DFT results

crystal, symmetry, functional, computed VBM–CBM gap [eV]
Ce1 O8 Sr1 Ta2, C2, hybrid DFT (HSE06), 3.12